r²SCAN predicts that V13W3 (space group Amm2) has a reflectance at 450 nm of 53 %, a reflectance at 550 nm of 54 %, a reflectance at 633 nm of 54 % and a reflectance at 650 nm of 54 %.
r²SCAN+rVV10 predicts that C16H16N2S2 (space group P-1) has an E_f of -0.03 eV atom⁻¹.